r2SCAN meta-GGA run on trigonal Tl3ClBr2 (P-3m1) (remark: doubtful) finished: electron effective mass m* = 0.33 m_e
DFT (PBEsol) run on tetragonal PbZnS2 (I-42d) (remark: doubtful) finished: electron effective mass m* = 0.44 m_e
HSE06 hybrid DFT run on AuTePSe (R3m) (remark: doubtful: the gap is so narrow that the bands may be inverted) finished: electron effective mass m* = 0.06 m_e
PBEsol+D3(BJ) run on monoclinic LiCdInSe3 (Cm), (010) in-plane biaxial strain of +3% finished: electron effective mass m* = 0.14 m_e
DFT-LDA run on trigonal In2AlN3 (P3m1), +0.5% strain applied along the [0001] axis finished: electron effective mass m* = 0.09 m_e
BEEF-vdW run on monoclinic FrAuCu2S2 (C2/m) finished: electron effective mass m* = 0.45 m_e
HSE06 hybrid DFT run on monoclinic Ca5P8 (C2/m) finished: electron effective mass m* = 0.47 m_e
r2SCAN-L run on monoclinic Ag2CdSiSe3Te (Cm) finished: electron effective mass m* = 0.11 m_e
mBEEF run on tetragonal Be4ZnS5 (I-4m2) finished: electron effective mass m* = 0.45 m_e
r2SCAN meta-GGA run on tetragonal PbSnS3 (P4/mbm) (remark: doubtful: the gap is so narrow that the bands may be inverted) finished: electron effective mass m* = 0.22 m_e
r2SCAN meta-GGA run on monoclinic Li2PbSnS2Se2 (P2), ordered P2 structure with 44% unlike-atom pairs (remark: doubtful) finished: electron effective mass m* = 0.35 m_e
DFT (PBEsol) run on monoclinic SrLaAgSe3 (C2/m) finished: electron effective mass m* = 0.40 m_e
mBJ run on tetragonal YGeTaO6 (P42nm) (remark: doubtful) finished: electron effective mass m* = 2.01 m_e
DFT (PBEsol) run on monoclinic PbSnSb2O8 (C2/m) finished: electron effective mass m* = 0.83 m_e
r2SCAN meta-GGA run on rhombohedral SrLa2SnO6 (R3), (0001) in-plane biaxial strain of +1% finished: electron effective mass m* = 0.56 m_e
r2SCAN+D3(BJ) run on monoclinic SrBi2O4 (C2/m), ε_biax = -3% in the (100) plane, all other strains zero finished: electron effective mass m* = 0.49 m_e